* tetragonal NbOBr3 (No. 113): r2SCAN+rVV10 distance to the next valence band 0.00 eV
* triclinic Zr3Mn2Ni4 (No. 2): r2SCAN meta-GGA plasma frequency 2.67 eV, rms Fermi velocity 2.21 ×10⁵ m/s, resistivity times mean free path 17.8 ×10⁻¹⁶ Ω m², lowest plasma frequency 2.56 eV, highest plasma frequency 2.81 eV, resistivity times mean free path along best axis 15.9 ×10⁻¹⁶ Ω m²